Computed values

Within DFT-r2SCAN, the YSc2Rh (100) surface [No. 62] is found to have a r²SCAN adsorption energy E_ads of molecularly adsorbed H2O of -0.87 eV.
the Ti2Ta3Au2 (001) surface [No. 139] was studied in DFT-r2SCAN, where its r²SCAN adsorption energy E_ads of molecularly adsorbed H2O equals -0.31 eV.
The (103) surface of Mg2In12Sn10PTe23 [Imm2] was studied in DFT-r2SCAN, where its r²SCAN adsorption energy E_ads of molecularly adsorbed H2O equals -0.86 eV.
Within DFT-r2SCAN, the Cu7Ga8Se16 (100) surface [No. 81] is found to have a r²SCAN adsorption energy E_ads of molecularly adsorbed H2O of -0.89 eV.